Computed values

When a neutral Ga vacancy (site 2 of 5) in InGa₅P₆ [Pm, #6] (24-atom cell) is calculated with r²SCAN+D3(BJ)-ATM (remark: doubtful: the moment doesn't fit the electron count, so bands are partly filled on this k-mesh), the cell spin magnetic moment is 1.469 Bohr magnetons and the max. atomic spin moment ms is 0.279 Bohr magnetons.
When ilmenite-type ZnGeO3 [R-3] is calculated with B1WC, the theoretical largest eigenvalue gap in the neighborhood of the Fermi level is 4.086 eV and the theoretical HOMO-LUMO energy gap ΔEHL is 4.086 eV.
We ran r2SCAN on AgZn2AlS4 [I-42m] and found that its lattice constant a is 5.539 Å and its lattice constant c is 10.63 Å.
We ran HSE06 on NiSeS(001) surface [P2₁3, #198] (5.7 Å film) and found that its E_vac − E_VBM is 5.90 eV.